crystal; space group; case; functional; remark; result
β-Si3N4(0001) surface with 6.0 NH2 and 6.0 NH groups per nm²; -; "C atom (in a molecule with no bond to the surface; bonded to 3 H and N; one of 10 alike) of intact adsorbed Ta(NMe2)5, coverage 0.67 × 10¹⁴ cm⁻²"; r2SCAN ΔSCF on r2SCAN+rVV10 geometries; not checked against measurements; "core-level C 1s binding-energy shift (relative to C bonded to 3 H and N in gaseous Ta(NMe2)5) -0.72 eV; initial-state part of the C 1s shift (relative to C bonded to 3 H and N in gaseous Ta(NMe2)5) -0.16 eV; final-state (screening) part of the C 1s shift (relative to C bonded to 3 H and N in gaseous Ta(NMe2)5) -0.56 eV"
AlN(0001), with three F for every four top Al atoms; -; "C atom (bonded to 3 H and C; C-C 1.57 Å) of intact adsorbed ZnEt2, coverage 1.00 per nm²"; r2SCAN ΔSCF on r2SCAN+rVV10 geometries; "not checked against measurements; the slab has an unscreened polarization field; at best metastable, as a reacted form is lower; a bond of the surface opens"; "core-level C 1s binding-energy shift (relative to C bonded to 3 H and C in gaseous ZnEt2) 0.73 eV; initial-state part of the C 1s shift (relative to C bonded to 3 H and C in gaseous ZnEt2) 2.01 eV; final-state (screening) part of the C 1s shift (relative to C bonded to 3 H and C in gaseous ZnEt2) -1.28 eV"
adsorbate-free Rh (111) facet; -; C atom (bonded to 3 H and Pt, and to Rh of the surface) of intact adsorbed Pt(MeCp)Me3, coverage 1.01 × 10¹⁴ cm⁻²; PBEsol ΔSCF on r2SCAN+rVV10 geometries; "not checked against measurements; partly dissociated, with a bond stretched by over 18%"; core-level C 1s binding-energy shift (relative to C bonded to 3 H and Pt in gaseous Pt(MeCp)Me3, after adding the adsorbate-free surface's work function) -0.61 eV
TiN(111) slab capped by a complete layer of NH in place of the next N plane; -; "C atom (bonded to 3 H and Al; one of 2 alike) of intact adsorbed AlMe2Cl, coverage 1.08 × 10¹⁴ cm⁻²"; PBEsol ΔSCF on r2SCAN+rVV10 geometries; "not checked against measurements; an idealized termination; a bond of the surface opens; the hole is probably overscreened in this small cell"; core-level C 1s binding-energy shift (relative to C bonded to 3 H and Al in gaseous AlMe2Cl, after adding the adsorbate-free surface's work function) -3.84 eV
clean (010) surface of β-Ga2O3; -; "C atom (bonded to 3 H and N; 2.3 Å above the adsorbate-free surface's top heavy atom) of intact adsorbed HfCp(NMe2)3, coverage 0.73 × 10¹⁴ cm⁻²"; PBEsol ΔSCF on r2SCAN+rVV10 geometries; "not checked against measurements; the surface is metastable, as it has a lower form; partly dissociated, with a bond stretched by over 18%; a bond of the surface opens"; core-level C 1s binding-energy shift (relative to C bonded to 3 H and N in gaseous HfCp(NMe2)3) -0.27 eV
adsorbate-free Ru (0001) facet; -; C atom (bonded to 3 H and Al) of intact adsorbed AlMeCl2, coverage 0.99 × 10¹⁴ cm⁻²; RPBE ΔSCF on r2SCAN+rVV10 geometries; "not checked against measurements; at best metastable, as a reacted form is lower"; core-level C 1s binding-energy shift (relative to C bonded to 3 H and Al in gaseous AlMeCl2, after adding the adsorbate-free surface's work function) -2.51 eV
SiO2(101) (α-cristobalite, single SiOH: 4.9 nm⁻²); -; "C atom (in a molecule with no bond to the surface; bonded to 3 H and Si; one of 2 alike) of intact adsorbed SiMe2(OMe)2, coverage 0.61 × 10¹⁴ cm⁻²"; PBEsol ΔSCF on r2SCAN+rVV10 geometries; not checked against measurements; core-level C 1s binding-energy shift (relative to C bonded to 3 H and Si in gaseous SiMe2(OMe)2) 0.13 eV
4H-silicon carbide; P6_3mc; aluminum-hydrogen pair (Al_Si–H_i), 4H polytype, charge 0, on the Si site with 4 C at 1.88 to 1.89 Å, atom: C with 1 H at 1.10 Å and 3 Si at 1.88 to 1.89 Å, 1.1 Å from the defect; HSE06 ΔSCF on r2SCAN geometries; "such values missed their lab check; it made C-H's shift too negative"; "core-level C 1s binding-energy shift (relative to the same site in the perfect crystal) 0.63 eV; core-level C 1s binding-energy shift (relative to the mean over C's sites in the perfect crystal) 0.65 eV"
adsorbate-free Ag (111) facet; -; "C atom (in C2H5Zn; bonded to 3 H and C) of the adsorbed product of the step ZnEt2 → ZnEt* + Et*, coverage 0.87 × 10¹⁴ cm⁻²"; r2SCAN ΔSCF on r2SCAN+rVV10 geometries; "not checked against measurements; the product may have lower forms; a charge-transfer final state, so the main line may lie higher"; "core-level C 1s binding-energy shift (relative to C bonded to 3 H and C in gaseous ZnEt2, after adding the adsorbate-free surface's work function) -1.47 eV; final-state (screening) part of the C 1s shift (relative to C bonded to 3 H and C in gaseous ZnEt2, after adding the adsorbate-free surface's work function) -1.80 eV"
bare MgO (100) substrate; -; "C atom (bonded to N and 3 C; one of 2 alike) of intact adsorbed W(NtBu)2(NMe2)2, coverage 0.57 × 10¹⁴ cm⁻²"; r2SCAN ΔSCF on r2SCAN+rVV10 geometries; not checked against measurements; "core-level C 1s binding-energy shift (relative to C bonded to N and 3 C in gaseous W(NtBu)2(NMe2)2) -0.27 eV; initial-state part of the C 1s shift (relative to C bonded to N and 3 C in gaseous W(NtBu)2(NMe2)2) 0.36 eV; final-state (screening) part of the C 1s shift (relative to C bonded to N and 3 C in gaseous W(NtBu)2(NMe2)2) -0.63 eV"
OH-terminated amorphous Ta2O5 (4.7 OH nm⁻²); -; "C atom (in C4H10AlO; bonded to 3 H and C; one of 2 alike) of the adsorbed product of the step O-H* + AlMe2(OiPr) → O-AlMe(OiPr)* + CH4, coverage 0.79 × 10¹⁴ cm⁻²"; HSE06 ΔSCF on r2SCAN+rVV10 geometries; "not checked against measurements; one small patch, and a learned potential made the glass; the surface is metastable, as it has a lower form; the product may have lower forms"; core-level C 1s binding-energy shift (relative to C bonded to 3 H and C in gaseous AlMe2(OiPr)) -0.95 eV
fluorinated anatase TiO2(101), with 5.2 terminal F and 5.2 bridging F per nm²; -; "C atom (bonded to H and 2 C; one of 3 alike) of intact adsorbed pyridine, coverage 0.86 per nm²"; PBEsol ΔSCF on r2SCAN+rVV10 geometries; not checked against measurements; core-level C 1s binding-energy shift (relative to C bonded to H and 2 C in gaseous pyridine, a mean over 3 such atoms) 0.60 eV
chlorinated α-Al2O3(0001) (5.1 terminal Cl/nm², 5.1 bridging OH/nm²); -; "C atom (in C4H10AlO; bonded to H, O and 2 C) of the adsorbed product of the step O-H* + AlMe2(OiPr) → O-AlMe(OiPr)* + CH4, coverage 0.73 × 10¹⁴ cm⁻²"; r2SCAN ΔSCF on r2SCAN+rVV10 geometries; "not checked against measurements; the product may have lower forms"; "core-level C 1s binding-energy shift (relative to C bonded to H, O and 2 C in gaseous AlMe2(OiPr)) 1.05 eV; initial-state part of the C 1s shift (relative to C bonded to H, O and 2 C in gaseous AlMe2(OiPr)) 1.97 eV; final-state (screening) part of the C 1s shift (relative to C bonded to H, O and 2 C in gaseous AlMe2(OiPr)) -0.92 eV"
OH-terminated amorphous HfO2 (6.7 OH nm⁻²); -; C atom (bonded to 3 H and Si) of intact adsorbed SiMeCl3, coverage 0.84 × 10¹⁴ cm⁻²; PBEsol ΔSCF on r2SCAN+rVV10 geometries; "not checked against measurements; one small patch, and a learned potential made the glass; at best metastable, as a reacted form is lower; a bond of the surface opens"; core-level C 1s binding-energy shift (relative to C bonded to 3 H and Si in gaseous SiMeCl3) -1.87 eV
bare θ-TaN(0001), ending in Ta; -; "C atom (in C4H12NSi; bonded to 3 H and N; C-N 1.46 Å) of reacted SiMe2(NMe2)2 (split into C4H12NSi (on Ta) and C2H6N (on Ta)), coverage 1.12 per nm²"; PBEsol ΔSCF on r2SCAN+rVV10 geometries; "not checked against measurements; the surface is metastable, as it has a lower form; other products may be lower"; core-level C 1s binding-energy shift (relative to C bonded to 3 H and N in gaseous SiMe2(NMe2)2, after adding the adsorbate-free surface's work function) -0.21 eV
NH2-, OH- and NH-terminated amorphous Si2N2O (1.7, 3.4 and 3.4 per nm², respectively); -; "C atom (bonded to 3 H and C; one of 2 alike) of intact adsorbed acetone, coverage 0.85 × 10¹⁴ cm⁻²"; r2SCAN ΔSCF on r2SCAN+rVV10 geometries; "not checked against measurements; one small patch, and a learned potential made the glass; the surface is metastable, as it has a lower form"; "core-level C 1s binding-energy shift (relative to C bonded to 3 H and C in gaseous acetone) -1.20 eV; initial-state part of the C 1s shift (relative to C bonded to 3 H and C in gaseous acetone) -0.04 eV; final-state (screening) part of the C 1s shift (relative to C bonded to 3 H and C in gaseous acetone) -1.16 eV"
adsorbate-free Mo (110) facet; -; "C atom (in C2H6N; bonded to 3 H and N; one of 2 alike) of the adsorbed product of the step Ti(NMe2)4 → Ti(NMe2)3* + NMe2*, coverage 0.89 × 10¹⁴ cm⁻²"; RPBE ΔSCF on r2SCAN+rVV10 geometries; "not checked against measurements; the product may have lower forms"; core-level C 1s binding-energy shift (relative to C bonded to 3 H and N in gaseous Ti(NMe2)4, a mean over 8 such atoms, after adding the adsorbate-free surface's work function) -0.87 eV
bare Cu2O (111) substrate; -; C atom (bonded to O and Mo, and to O and 2 Cu of the surface) of intact adsorbed Mo(CO)6, coverage 0.81 × 10¹⁴ cm⁻²; HSE06 ΔSCF on r2SCAN+rVV10 geometries; "not checked against measurements; another termination may be more stable; the surface is metastable, as it has a lower form; partly dissociated, with a bond stretched by over 18%; includes a rearrangement of the slab; a bond of the surface opens; less sure, as electrons probably drifted into a level that the hole pulls down"; core-level C 1s binding-energy shift (relative to C bonded to O and Mo in gaseous hexacarbonylmolybdenum) -0.94 eV
bare CoSi2(111), ending in a Si-Co-Si trilayer; -; "C atom (bonded to H and 2 C; one of 3 alike) of intact adsorbed NiCp2, coverage 0.91 per nm²"; r2SCAN ΔSCF on r2SCAN+rVV10 geometries; "not checked against measurements; partly dissociated, with a bond stretched by over 18%"; "core-level C 1s binding-energy shift (relative to C bonded to 4 H in gaseous CH4, after adding the adsorbate-free surface's work function) -1.79 eV; initial-state part of the C 1s shift (relative to C bonded to 4 H in gaseous CH4, after adding the adsorbate-free surface's work function) 2.45 eV; final-state (screening) part of the C 1s shift (relative to C bonded to 4 H in gaseous CH4, after adding the adsorbate-free surface's work function) -4.24 eV"
adsorbate-free Pt (111) facet; -; "C atom (in CH3; bonded to 3 H, and to Pt of the surface; one of 2 alike) of reacted AlMe3 (split into CH3Al (on Pt) and 2 × CH3 (on Pt)), coverage 0.94 × 10¹⁴ cm⁻²"; r2SCAN ΔSCF on r2SCAN+rVV10 geometries; "not checked against measurements; other products may be lower"; "core-level C 1s binding-energy shift (relative to C bonded to 3 H and Al in gaseous AlMe3, after adding the adsorbate-free surface's work function) -0.71 eV; initial-state part of the C 1s shift (relative to C bonded to 3 H and Al in gaseous AlMe3, after adding the adsorbate-free surface's work function) 2.30 eV; final-state (screening) part of the C 1s shift (relative to C bonded to 3 H and Al in gaseous AlMe3, after adding the adsorbate-free surface's work function) -3.01 eV"
hydroxyl-covered monoclinic ZrO2(-111) with a bridging OH density of 4.5 × 10¹⁴ cm⁻²; -; C atom (bonded to 2 F and C, and to O of the surface) of intact adsorbed hexafluorobutadiene, coverage 0.75 × 10¹⁴ cm⁻²; HSE06 ΔSCF on r2SCAN+rVV10 geometries; not checked against measurements; core-level C 1s binding-energy shift (relative to C bonded to 2 F and C in gaseous C4F6) -0.40 eV
silicon (100) surface (2×1) whose dimers each carry one hydrogen atom and one OH group, with all the groups on the same side of the row; -; "C atom (in a molecule with no bond to the surface; bonded to 3 H and Si; one of 3 alike) of intact adsorbed SiMe3(OEt), coverage 0.85 × 10¹⁴ cm⁻²"; PBEsol ΔSCF on r2SCAN+rVV10 geometries; "not checked against measurements; the surface is metastable, as it has a lower form"; core-level C 1s binding-energy shift (relative to C bonded to 3 H and Si in gaseous SiMe3(OEt)) -0.28 eV
bare Ta(110); -; C atom (bonded to 3 H and C) of intact adsorbed EtSH, coverage 0.81 per nm²; RPBE ΔSCF on r2SCAN+rVV10 geometries; "not checked against measurements; at best metastable, as a reacted form is lower; a charge-transfer final state, so the main line may lie higher"; core-level C 1s binding-energy shift (relative to C bonded to 3 H and C in gaseous EtSH, after adding the adsorbate-free surface's work function) -0.99 eV
nitrided SiO2 on 4H-SiC(11-20); -; "added C atom (bonded to 1 N at 1.56 Å and 3 C at 1.63 to 1.71 Å; 2.3 Å into the 4H-SiC from the interface) at C on Si's site (charge 0; 2.3 Å into the 4H-SiC from the interface) in a stack"; PBEsol ΔSCF on HSE06 geometries; "atoms' shifts narrowly missed their lab check; one small model of the interface"; "core-level C 1s binding-energy shift (relative to the mean line inside the 4H-SiC without the defect) 4.04 eV; initial-state part of the C 1s shift (relative to the mean line inside the 4H-SiC without the defect) 3.95 eV; final-state (screening) part of the C 1s shift (relative to the mean line inside the 4H-SiC without the defect) 0.09 eV"